Task: estimate the DFT (r2SCAN) result for NaNiSi2O6 [C2/c, monoclinic] (remark: the magnetic order is undecided).
Answer: magnetic moment per atom 0.10 Bohr magnetons per atom

Q: What does DFT (r2SCAN) give for a (110)-oriented SrCaBN2F surface [Pnma, orthorhombic]?
A: The γ_surf is 0.80 J/m2.

Q: What does the study of adsorption in HSE06+D4 (starting from r²SCAN's structures) give for a (100)-oriented monoclinic InGaO3 surface (remark: at this coverage)?
A: The hydrogen adsorption energy E_ads at the HSE06-D4 level is 0.83 eV.

Task: estimate the the study of a defect (r²SCAN, against HSE06's band edges) result for Cl vacancy in AcWO4Cl [C2/m].
Answer: E_form (mid-gap Fermi level, growth conditions favoring the defect) 0.61 eV

Task: estimate the DFT (r2SCAN) result for CuTiRuO6 [Pna21, orthorhombic].
Answer: enthalpy of formation -1.65 eV per atom

Q: What does DFT (r2SCAN) give for SrLa2Al2TiO9 [P63/mmc, hexagonal]?
A: The volume is 11.4 Å3/atom.

Q: What does r²SCAN+rVV10 give for BaAc5Sb2Te3S [P4/mmm]?
A: The mass per unit volume is 7.23 g/cm³, the formation energy ΔE_cp relative to the most competing phases is 58 meV atom⁻¹, the cohesive energy of the solid is 4.94 eV per atom and the N(E_F) is 0.38 per eV per atom.

Task: estimate the DFT (r2SCAN) result for a (10-11)-oriented Pd3IrTe4 surface [P-3m1, trigonal].
Answer: γ_surf 0.51 J/m2

Q: What does DFT (r2SCAN) give for SrPa2O6 [I4/mmm, tetragonal]?
A: The calculated smallest direct gap is 2.51 eV.

Task: estimate the the study of doping limits (r²SCAN, against HSE06's band edges) result for Bi2WO6 [Pca21].
Answer: p-type doping limit relative to the valence band maximum 1.34 eV

Task: estimate the r²SCAN+rVV10 result for BaLa12 [P-3].
Answer: enthalpy of formation -0.01 eV per atom

Q: What does DFT (r2SCAN) give for ZrCuGe2 [P4/nmm, tetragonal]?
A: The volume is 16.5 Å3/atom.

Task: estimate the DFT (r2SCAN) result for Sc2MoO6 [P2/c, monoclinic].
Answer: enthalpy of formation -3.08 eV per atom

Q: What does DFT (r2SCAN) give for a neutral scandium vacancy (Vac_Sc) in ScVO3 [Ibca, orthorhombic]?
A: The total magnetic moment difference (cell with one vacancy minus perfect cell) is -3 Bohr magnetons.

Task: estimate the DFT (r2SCAN) result for Pd2IrSbTe2 [Pnma].
Answer: volume 21.1 Å3/atom

Task: estimate the r²SCAN+rVV10 result for Cd2ZnTe3 [Cc, monoclinic].
Answer: hydrogenic donor binding energy 12.3 meV, a_B* of a hydrogen-like donor 55.3 Å and static relative permittivity ε_r screening a point charge 10.5

Task: estimate the DFT (r2SCAN) result for ordered Ca2Ge0.5Si0.5 [P21/m, monoclinic].
Answer: magnetic moment per atom 0.00 Bohr magnetons per atom

Q: What does r²SCAN+rVV10 give for Rb2TeCl4 [I4/mmm]?
A: The mass per unit volume is 3.17 g/cm³, the formation energy ΔE_cp relative to the most competing phases is 47 meV atom⁻¹ and the cohesive energy of the solid is 2.95 eV per atom.

Q: What does hybrid DFT (HSE06) give for Mg6SnO8 [Fm-3m, cubic]?
A: The enthalpy of formation is -2.52 eV per atom.

Q: What does DFT (r2SCAN) give for NdSb5O12 [R-3m, rhombohedral] (remark: 4f moments left out)?
A: The magnetic moment per atom is 0.00 Bohr magnetons per atom.

Task: estimate the DFT (r2SCAN) result for MgSn2O3 [Pnma, orthorhombic].
Answer: hydrogenic donor binding energy 26.8 meV, a_B* of a hydrogen-like donor 16.7 Å and static relative permittivity ε_r screening a point charge 15.9

Q: What does DFT (r2SCAN) give for Sr29Ac2O32 [C2/m, monoclinic]?
A: The shear modulus G is 55 GPa and the modulus of elasticity in tension is 137 GPa.

Q: What does DFT (r2SCAN) give for LuCuSe2 [P2/m, monoclinic]?
A: The magnetic moment per atom is 0.00 Bohr magnetons per atom.

Q: What does hybrid DFT (HSE06) give for TmAgS2 [I41md, tetragonal] (remark: 4f levels left out)?
A: The calculated bandgap energy is 1.89 eV.